PBE+D3(BJ) run on monoclinic In4TeSeS2 (#8) finished: mean atomic volume = 29.5 A^3/atom
rev-vdW-DF2 run on monoclinic TiPtSe2Te2 (#6) finished: mean atomic volume = 23.9 A^3/atom
PET-MAD-S 1.6 (machine-learned potential) run on Pd4Sb4TeSe3 (R3) finished: mean atomic volume = 22.4 A^3/atom
EAM (force field) run on cubic TaMo (#221) finished: mean atomic volume = 16.7 A^3/atom